First-principles data

We ran r2SCAN with HSE06's shift on glassy Si0.64Ca0.18Y0.18O0.742N0.658 (remark: a learned potential made the glass) and found that its calculated Tauc optical gap is 4.63 eV and its index of refraction at 633 nm is 1.884.
When glassy (Y2O3)0.423(ZrO2)0.462(Nb2O5)0.115 is calculated with r2SCAN with HSE06's shift (remark: a learned potential made the glass), the calculated Tauc optical gap is 4.52 eV and the index of refraction at 633 nm is 2.086.